DFT results

| compound | symmetry | theory | formation energy per atom [eV/atom] |
|---|---|---|---|
| Cd4SSeTe2 | Pmm2 | GGA-PBEsol | -0.46 |